Task: estimate the ωB97M-V/SMD//B3LYP-D4 result for the aqueous cleavage of the Ge-N bond of Ge(OH)3-NHGe(OH)3 (a cluster model of the oxidised surface of a nitride of Ge) by F⁻ (3 further explicit waters, etchant at 1 mol/L, associative path) (remark: this method missed its lab check).
Answer: Gibbs energy of the reactant complex relative to the separated reactants (25 °C) 12.8 kJ/mol, Gibbs energy of the first transition state relative to the separated reactants (Ge-F forms, 25 °C) 19.3 kJ/mol, Gibbs energy of the first intermediate relative to the separated reactants (adduct, 25 °C) 2.9 kJ/mol, Gibbs energy of the second transition state relative to the separated reactants (H transfer, 25 °C) 51.0 kJ/mol, Gibbs energy of the second intermediate relative to the separated reactants (adduct, 25 °C) 18.2 kJ/mol and Gibbs energy of the third intermediate relative to the separated reactants (adduct, 25 °C) 30.0 kJ/mol

Q: What does PBE0-D3(BJ)/SMD//B3LYP-D4 give for Si-Si scission by OH⁻(aq) (Si model cluster: Si(SiH$_3$)(OH)F-SiH$_3$) (3 further explicit waters, etchant at 1 mol/L, associative path) (remark: this method missed its lab check)?
A: The Gibbs energy of the reactant complex relative to the separated reactants (25 °C) is -25.7 kJ/mol, the Gibbs energy of the first transition state relative to the separated reactants (Si-O forms and 2 H transfers, 25 °C) is 17.5 kJ/mol, the Gibbs energy of the first intermediate relative to the separated reactants (adduct, 25 °C) is -18.4 kJ/mol, the Gibbs energy of the second transition state relative to the separated reactants (Si-Si breaks, 25 °C) is -4.2 kJ/mol, the Gibbs energy of the second intermediate relative to the separated reactants (with the bond broken and a new group on the center, 25 °C) is -22.1 kJ/mol and the Gibbs energy of the third transition state relative to the separated reactants (H transfer, 25 °C) is -24.9 kJ/mol.

Q: What does LC-ωPBE-D3(BJ)/SMD//B3LYP-D4 give for the reaction of aqueous H$_3$PO$_4$ with SiH(SiH$_3$)$_2$-H (a cluster model of silicon) that breaks the Si-H bond (3 further explicit waters, etchant at 1 mol/L, direct path with no adduct) (remark: this method missed its lab check)?
A: The Gibbs energy of the reactant complex relative to the separated reactants (25 °C) is 29.8 kJ/mol, the Gibbs energy of the transition state relative to the separated reactants (Si-O forms, Si-H breaks and 2 H transfers, 25 °C) is 110.5 kJ/mol and the Gibbs energy of the product complex relative to the separated reactants (25 °C) is -22.0 kJ/mol.

Q: What does DLPNO-CCSD(T)/CBS//B3LYP-D4 plus ωB97M-V/SMD solvation give for the aqueous cleavage of the B-N bond of B(OH)2-NHB(NH2)2 (a cluster model of boron nitride) by acid hydrolysis with H3O⁺ (3 further explicit waters, etchant at 1 mol/L, associative path) (remark: this method missed its lab check)?
A: The Gibbs energy of the reactant complex relative to the separated reactants (25 °C) is -11.6 kJ/mol, the Gibbs energy of the first transition state relative to the separated reactants (B-O forms, 25 °C) is 37.0 kJ/mol, the Gibbs energy of the first intermediate relative to the separated reactants (adduct, 25 °C) is 18.4 kJ/mol, the Gibbs energy of the second transition state relative to the separated reactants (H transfer, 25 °C) is 27.5 kJ/mol, the Gibbs energy of the second intermediate relative to the separated reactants (adduct, 25 °C) is 17.5 kJ/mol and the Gibbs energy of the product complex relative to the separated reactants (25 °C) is -30.2 kJ/mol.

Task: estimate the LC-ωPBE-D3(BJ)/SMD//B3LYP-D4 result for the aqueous cleavage of the Si-C bond of Si(OH)3-CH2SiH3 (a cluster model of SiC or SiCO) by HF (3 further explicit waters, etchant at 1 mol/L, dissociative path) (remark: this method missed its lab check).
Answer: Gibbs energy of the reactant complex relative to the separated reactants (25 °C) 17.2 kJ/mol, Gibbs energy of the first transition state relative to the separated reactants (H transfer, 25 °C) 157.5 kJ/mol, Gibbs energy of the first intermediate relative to the separated reactants (with the bond whole, 25 °C) 157.1 kJ/mol, Gibbs energy of the second intermediate relative to the separated reactants (with the bond broken and nothing in its place, 25 °C) 125.1 kJ/mol and Gibbs energy of the product complex relative to the separated reactants (25 °C) -73.5 kJ/mol

Q: What does LC-ωPBE-D3(BJ)/SMD//B3LYP-D4 give for acid hydrolysis of the Si–N bond in the silicon nitride cluster model Si(OH)$_3$-NH$_2$ by H$_3$O⁺ in aqueous solution (2 further explicit waters, etchant at 1 mol/L, associative path) (remark: this method missed its lab check)?
A: The Gibbs energy of the reactant complex relative to the separated reactants (25 °C) is -18.7 kJ/mol, the Gibbs energy of the first transition state relative to the separated reactants (Si-O forms, 25 °C) is -10.3 kJ/mol, the Gibbs energy of the intermediate relative to the separated reactants (adduct, 25 °C) is -26.6 kJ/mol, the Gibbs energy of the second transition state relative to the separated reactants (Si-N breaks and 4 H transfers, 25 °C) is 9.9 kJ/mol and the Gibbs energy of the product complex relative to the separated reactants (25 °C) is -82.1 kJ/mol.

Task: estimate the ωB97M-V/SMD//B3LYP-D4 result for Si-Ge bond breaking by H2O in the water-solvated SiH$_2$(OH)-Ge(SiH$_3$)$_3$ cluster model of SiGe (3 further explicit waters, in pure water, associative path) (remark: this method missed its lab check).
Answer: Gibbs energy of the reactant complex relative to the separated reactants (25 °C) 15.2 kJ/mol, Gibbs energy of the first intermediate relative to the separated reactants (adduct, 25 °C) 47.6 kJ/mol, Gibbs energy of the second transition state relative to the separated reactants (Si-Ge breaks and H transfer, 25 °C) 55.1 kJ/mol, Gibbs energy of the second intermediate relative to the separated reactants (with the bond broken and a new group on the center, 25 °C) 35.1 kJ/mol, Gibbs energy of the third transition state relative to the separated reactants (H transfer, 25 °C) 41.6 kJ/mol and Gibbs energy of the product complex relative to the separated reactants (25 °C) -60.3 kJ/mol

Task: estimate the r2SCAN-D4/SMD//B3LYP-D4 result for the aqueous cleavage of the B-N bond of B(NH2)(OH)-NHB(NH2)2 (a cluster model of boron nitride) by acid hydrolysis with H3O⁺ (3 further explicit waters, etchant at 1 mol/L, associative path) (remark: this method missed its lab check).
Answer: Gibbs energy of the reactant complex relative to the separated reactants (25 °C) -10.5 kJ/mol, Gibbs energy of the first transition state relative to the separated reactants (B-O forms, 25 °C) 13.3 kJ/mol, Gibbs energy of the first intermediate relative to the separated reactants (adduct, 25 °C) -4.9 kJ/mol, Gibbs energy of the second transition state relative to the separated reactants (2 H transfers, 25 °C) -8.3 kJ/mol, Gibbs energy of the second intermediate relative to the separated reactants (adduct, 25 °C) -34.2 kJ/mol and Gibbs energy of the third transition state relative to the separated reactants (3 H transfers, 25 °C) -1.4 kJ/mol

Task: estimate the ωB97M-V/SMD//B3LYP-D4 result for the rupture of the Si–N linkage of Si(OH)$_3$–N(SiH$_3$)$_2$ (a molecular model of silicon nitride) by HF and H$_3$O⁺ acting together in water (3 further explicit waters, etchant at 1 mol/L, its parts already together, associative path) (remark: this method missed its lab check).
Answer: Gibbs energy of the reactant complex relative to the separated reactants (25 °C) 25.9 kJ/mol, Gibbs energy of the first transition state relative to the separated reactants (Si-F forms and 2 H transfers, 25 °C) 53.2 kJ/mol, Gibbs energy of the intermediate relative to the separated reactants (adduct, 25 °C) 1.7 kJ/mol, Gibbs energy of the second transition state relative to the separated reactants (Si-N breaks, 25 °C) 12.4 kJ/mol and Gibbs energy of the product complex relative to the separated reactants (25 °C) -32.9 kJ/mol

Task: estimate the PBE0-D3(BJ)/SMD//B3LYP-D4 result for Si-Si scission by HF$_2$⁻(aq) (Si model cluster: SiH$_2$(OH)-Si(OH)$_3$) (3 further explicit waters, etchant at 1 mol/L, associative path) (remark: this method missed its lab check).
Answer: Gibbs energy of the reactant complex relative to the separated reactants (25 °C) -4.8 kJ/mol, Gibbs energy of the first transition state relative to the separated reactants (Si-F forms and H transfer, 25 °C) 52.6 kJ/mol, Gibbs energy of the first intermediate relative to the separated reactants (adduct, 25 °C) 3.4 kJ/mol, Gibbs energy of the second transition state relative to the separated reactants (Si-F forms, 25 °C) 82.6 kJ/mol, Gibbs energy of the second intermediate relative to the separated reactants (adduct, 25 °C) 52.2 kJ/mol and Gibbs energy of the third transition state relative to the separated reactants (Si-Si breaks, 25 °C) 94.2 kJ/mol

Task: estimate the LC-ωPBE-D3(BJ)/SMD//B3LYP-D4 result for the aqueous cleavage of the Si-C bond of Si(OH)3-CH2NH2 (a cluster model of a low-k film, as made or after a plasma) by HF2⁻ (3 further explicit waters, etchant at 1 mol/L, associative path) (remark: this method missed its lab check).
Answer: Gibbs energy of the reactant complex relative to the separated reactants (25 °C) -19.0 kJ/mol, Gibbs energy of the first transition state relative to the separated reactants (Si-F forms, 25 °C) 10.3 kJ/mol, Gibbs energy of the intermediate relative to the separated reactants (adduct, 25 °C) -3.6 kJ/mol, Gibbs energy of the second transition state relative to the separated reactants (Si-C breaks and H transfer, 25 °C) 101.4 kJ/mol and Gibbs energy of the product complex relative to the separated reactants (25 °C) -116.9 kJ/mol

Task: estimate the LC-ωPBE-D3(BJ)/SMD//B3LYP-D4 result for Ge–Si bond oxidation by peracetic acid in water (GeH(SiH$_3$)F–SiH$_3$ cluster model of SiGe) (3 further explicit waters, etchant at 1 mol/L, multistep oxidation) (remark: this method missed its lab check).
Answer: Gibbs energy of the reactant complex relative to the separated reactants (25 °C) 19.7 kJ/mol, Gibbs energy of the first transition state relative to the separated reactants (Si-O forms and 3 H transfers, 25 °C) 79.8 kJ/mol, Gibbs energy of the intermediate relative to the separated reactants (with the bond whole, 25 °C) 83.4 kJ/mol, Gibbs energy of the second transition state relative to the separated reactants (Ge-O forms, Ge-Si breaks, O-O breaks and H transfer, 25 °C) 108.3 kJ/mol and Gibbs energy of the product complex relative to the separated reactants (25 °C) -430.1 kJ/mol